DFT results

| formula | space group | theory | result |
|---|---|---|---|
| GaGeNb | Cmcm, orthorhombic | r²SCAN | per-atom electron population of the occupied Nb(4d) states 4.5; occupied Nb 4d band center relative to the Fermi level -2.73 eV; per-atom electron population of the occupied Ga(4s) states 1.0; occupied Ga 4s band center relative to the Fermi level -6.93 eV; per-atom electron population of the occupied Ga(4p) states 2.1; occupied Ga 4p band center relative to the Fermi level -3.92 eV |
| Al3Bi3Y10 | P-62m, hexagonal | r²SCAN | per-atom electron population of the occupied Bi(6p) states 3.7; occupied Bi 6p band center relative to the Fermi level -3.07 eV |
| GaSr4Zn2 | R-3m, rhombohedral | r²SCAN | per-atom electron population of the occupied Zn(3d) states 10; occupied Zn 3d band center relative to the Fermi level -7.36 eV; per-atom electron population of the occupied Ga(4s) states 1.7; occupied Ga 4s band center relative to the Fermi level -5.63 eV; per-atom electron population of the occupied Ga(4p) states 3.4; occupied Ga 4p band center relative to the Fermi level -1.07 eV |
| C18H16N2S2 | P21/c, monoclinic | r2SCAN+rVV10 | per-atom electron population of the occupied C(2p) states 2.8; occupied C 2p band center relative to the valence band maximum -4.94 eV; per-atom electron population of the occupied H(1s) states 0.7; occupied H 1s band center relative to the valence band maximum -5.91 eV; per-atom electron population of the occupied N(2p) states 3.6; occupied N 2p band center relative to the valence band maximum -3.50 eV |
| KS3SiTl | C2/m, monoclinic | r2SCAN+rVV10 | per-atom electron population of the occupied K(3p) states 6.0; occupied K 3p band center relative to the valence band maximum -13.21 eV; per-atom electron population of the occupied Tl(6s) states 1.9; occupied Tl 6s band center relative to the valence band maximum -3.79 eV; per-atom electron population of the occupied Tl(6p) states 0.9; per-atom electron population of the occupied Si(3p) states 2.2 |
| Pt2AuIn2 | P4/mbm | r²SCAN | per-atom electron population of the occupied In(5p) states 2.1; occupied In 5p band center relative to the Fermi level -4.01 eV |
| Cs4TeClF | P21/m | r2SCAN+rVV10 | per-atom electron population of the occupied Cl(3p) states 5.8; occupied Cl 3p band center relative to the valence band maximum -3.11 eV; per-atom electron population of the occupied F(2p) states 5.8; occupied F 2p band center relative to the valence band maximum -3.62 eV |
| C5H9N2O8Y | C2221, orthorhombic | r2SCAN+rVV10 | per-atom electron population of the occupied C(2p) states 2.0; occupied C 2p band center relative to the valence band maximum -5.51 eV; per-atom electron population of the occupied O(2p) states 4.7; occupied O 2p band center relative to the valence band maximum -2.58 eV |
| C26H24Cl2FeN8O10S2 | P-1, triclinic | r2SCAN+rVV10 | per-atom electron population of the occupied Fe(3d) states 6.5; occupied Fe 3d band center relative to the valence band maximum -0.67 eV; per-atom electron population of the occupied C(2p) states 2.6; occupied C 2p band center relative to the valence band maximum -5.84 eV; per-atom electron population of the occupied O(2p) states 4.6; occupied O 2p band center relative to the valence band maximum -4.76 eV |
| Ir4Mg3V | P4/mmm, tetragonal | r²SCAN | per-atom electron population of the occupied V(3d) states 3.7; occupied V 3d band center relative to the Fermi level -3.07 eV; per-atom electron population of the occupied Ir(5d) states 8.4; occupied Ir 5d band center relative to the Fermi level -2.71 eV |
| Ba2YGeTe5 | Cmc21 | r2SCAN+rVV10 | per-atom electron population of the occupied Te(5s) states 1.8; occupied Te 5s band center relative to the Fermi level -11.10 eV; per-atom electron population of the occupied Te(5p) states 4.8; occupied Te 5p band center relative to the Fermi level -2.56 eV |
| AuNi3Pd2Se8 | R3m, rhombohedral | r²SCAN | per-atom electron population of the occupied Se(4p) states 4.4; occupied Se 4p band center relative to the Fermi level -3.98 eV |
| Ba2PdPt4Sb3 | P-4m2, tetragonal | r²SCAN | per-atom electron population of the occupied Ba(5p) states 6.0; occupied Ba 5p band center relative to the Fermi level -13.27 eV; per-atom electron population of the occupied Pd(4d) states 9.5; occupied Pd 4d band center relative to the Fermi level -2.13 eV; per-atom electron population of the occupied Pt(5d) states 9.2; occupied Pt 5d band center relative to the Fermi level -3.18 eV |
| C11H9AgClN3S | P-1, triclinic | r2SCAN+rVV10 | per-atom electron population of the occupied H(1s) states 0.7; occupied H 1s band center relative to the valence band maximum -6.26 eV; per-atom electron population of the occupied S(3p) states 3.8; occupied S 3p band center relative to the valence band maximum -3.92 eV; per-atom electron population of the occupied Cl(3p) states 5.7; occupied Cl 3p band center relative to the valence band maximum -1.96 eV |
| GaInSc4Zn2 | R-3m, rhombohedral | r²SCAN | per-atom electron population of the occupied In(5p) states 3.0; occupied In 5p band center relative to the Fermi level -2.42 eV; per-atom electron population of the occupied Ga(4s) states 1.3; occupied Ga 4s band center relative to the Fermi level -6.66 eV; per-atom electron population of the occupied Ga(4p) states 2.9; occupied Ga 4p band center relative to the Fermi level -2.29 eV |
| F6MnSr | R-3m, rhombohedral | r2SCAN+U | per-atom electron population of the occupied Mn(3d) states 4.6; occupied Mn 3d band center relative to the valence band maximum -3.50 eV; per-atom electron population of the occupied F(2p) states 5.6; occupied F 2p band center relative to the valence band maximum -2.07 eV |
| BCo6Si2 | P-62m, hexagonal | r²SCAN | per-atom electron population of the occupied Co(3d) states 7.9; occupied Co 3d band center relative to the Fermi level -2.51 eV; per-atom electron population of the occupied Si(3p) states 3.1; occupied Si 3p band center relative to the Fermi level -5.06 eV; per-atom electron population of the occupied B(2p) states 2.8; occupied B 2p band center relative to the Fermi level -4.82 eV |
| Heusler AgAuZn2 | - | r²SCAN | per-atom electron population of the occupied Ag(4d) states 9.9; occupied Ag 4d band center relative to the Fermi level -5.43 eV; per-atom electron population of the occupied Au(5d) states 9.8; occupied Au 5d band center relative to the Fermi level -5.18 eV; per-atom electron population of the occupied Zn(3d) states 10; occupied Zn 3d band center relative to the Fermi level -7.89 eV |
| Rb2Fe2O(AsO4)2 | Pnma | r2SCAN+U | per-atom electron population of the occupied As(4p) states 1.2; occupied As 4p band center relative to the valence band maximum -5.10 eV; per-atom electron population of the occupied O(2p) states 5.1; occupied O 2p band center relative to the valence band maximum -2.91 eV |
| C22H22N2O6 | P-1, triclinic | r2SCAN+rVV10 | per-atom electron population of the occupied C(2p) states 2.7; occupied C 2p band center relative to the valence band maximum -4.62 eV; per-atom electron population of the occupied H(1s) states 0.6; occupied H 1s band center relative to the valence band maximum -5.41 eV; per-atom electron population of the occupied O(2p) states 4.7; occupied O 2p band center relative to the valence band maximum -3.58 eV |
| Ag2In5 | I4/mmm, tetragonal | r²SCAN | per-atom electron population of the occupied Ag(4d) states 9.8; occupied Ag 4d band center relative to the Fermi level -5.16 eV; per-atom electron population of the occupied In(5s) states 1.3; occupied In 5s band center relative to the Fermi level -4.69 eV; per-atom electron population of the occupied In(5p) states 1.8; occupied In 5p band center relative to the Fermi level -3.64 eV |
| CoFe3V2(PO4)6 | P1 | r2SCAN+U | per-atom electron population of the occupied P(3p) states 1.0; occupied P 3p band center relative to the valence band maximum -5.64 eV; per-atom electron population of the occupied O(2p) states 5.1; occupied O 2p band center relative to the valence band maximum -3.42 eV |
| CrFePt14 | P4/mmm, tetragonal | r²SCAN | per-atom electron population of the occupied Cr(3d) states 4.9; occupied Cr 3d band center relative to the Fermi level -2.17 eV; per-atom electron population of the occupied Fe(3d) states 6.3; occupied Fe 3d band center relative to the Fermi level -4.04 eV; per-atom electron population of the occupied Pt(5d) states 8.9; occupied Pt 5d band center relative to the Fermi level -3.49 eV |
| Bi2LaPd8 | Immm, orthorhombic | r²SCAN | per-atom electron population of the occupied Bi(6s) states 1.8; occupied Bi 6s band center relative to the Fermi level -11.17 eV; per-atom electron population of the occupied Bi(6p) states 3.1; occupied Bi 6p band center relative to the Fermi level -4.03 eV |
| Al3Ge2Mg3Ni | P-62m, hexagonal | r²SCAN | per-atom electron population of the occupied Ni(3d) states 9.0; occupied Ni 3d band center relative to the Fermi level -2.25 eV; per-atom electron population of the occupied Al(3p) states 2.5; occupied Al 3p band center relative to the Fermi level -3.90 eV; per-atom electron population of the occupied Ge(4s) states 1.5; occupied Ge 4s band center relative to the Fermi level -8.68 eV |
| LaAg3Al2 | P6/mmm | r²SCAN | per-atom electron population of the occupied La(5d) states 2.3; occupied La 5d band center relative to the Fermi level -1.96 eV; per-atom electron population of the occupied La(4f) states 0.1; occupied La 4f band center relative to the Fermi level -1.87 eV; per-atom electron population of the occupied Ag(4d) states 9.7; occupied Ag 4d band center relative to the Fermi level -5.34 eV |
| AgAt2Li | P3m1, trigonal | r2SCAN+rVV10 | per-atom electron population of the occupied Ag(4d) states 9.9; occupied Ag 4d band center relative to the valence band maximum -3.06 eV; per-atom electron population of the occupied At(6p) states 5.5; occupied At 6p band center relative to the valence band maximum -2.06 eV |
| In5La3Pd | P-62m, hexagonal | r²SCAN | per-atom electron population of the occupied In(5s) states 1.1; occupied In 5s band center relative to the Fermi level -5.76 eV; per-atom electron population of the occupied In(5p) states 2.1; occupied In 5p band center relative to the Fermi level -2.25 eV |
| LaMg7 | P-6m2, hexagonal | r²SCAN | per-atom electron population of the occupied La(5d) states 3.6; occupied La 5d band center relative to the Fermi level -1.34 eV; per-atom electron population of the occupied La(4f) states 0.1; occupied La 4f band center relative to the Fermi level -0.84 eV |
| Ba6CmO8 | Fm-3m, cubic | r²SCAN | per-atom electron population of the occupied O(2p) states 5.2; occupied O 2p band center relative to the valence band maximum -1.90 eV |
| CeRuH5 | Immm | r²SCAN | per-atom electron population of the occupied H(1s) states 1.1; occupied H 1s band center relative to the Fermi level -4.53 eV |
| NiRh2Si2Y | Imma, orthorhombic | r²SCAN | per-atom electron population of the occupied Y(4d) states 2.0; occupied Y 4d band center relative to the Fermi level -3.10 eV; per-atom electron population of the occupied Ni(3d) states 8.9; occupied Ni 3d band center relative to the Fermi level -2.54 eV; per-atom electron population of the occupied Rh(4d) states 8.4; occupied Rh 4d band center relative to the Fermi level -3.40 eV |